Calculated properties

interstitially incorporated O close to where the SiO2 film meets the 4H-SiC(11-20) substrate, 1.7 Å into the 4H-SiC from interface 2, bonded to 3 Si at charge +2, bonded to 1 C + 1 Si at charge -2
functional: r²SCAN
remark: one site in one model; includes a wider rearrangement of the stack; the defect moves or rebonds away from this site; not converged with the cell's size; the same calculation in HSE06 missed its lab check
spacing of the (q/q−1) and (q+1/q) charge transition levels, U_eff = ε(q/q−1) − ε(q+1/q), at q = +1: -1.00 eV